Calculated properties

## (101) surface of α-cristobalite SiO2 with a single-silanol density of 4.9 nm⁻², Hf atom (in C7H12HfNO; bonded to O, N and 5 C, and to O of the surface) of the adsorbed product of the step O-Hf(C5H5)(NMe2)2* + H2O → O-Hf(C5H5)(NMe2)(OH)* + HNMe2 (earlier: HfCp(NMe2)3 binds at O-H and loses NMe2 as HNMe2), coverage 0.61 per nm²
r2SCAN+rVV10 results
remark: the product may have lower forms
Hf-O bond distance: 1.95 Å
Hf-N bond distance: 2.04 Å
smallest bonded Hf–C distance: 2.49 Å
longest Hf-C bond distance: 2.53 Å
d(Hf–O_surf): 1.98 Å
height relative to the topmost heavy atom of the surface before adsorption: 1.4 Å